At the r²SCAN+rVV10 level, KAuSe [Cmcm] shows a total (electronic + ionic) dielectric constant of 8.0.
According to r²SCAN+D4, LiAu2PS4 [I222] has a total (electronic + ionic) dielectric constant of 8.2.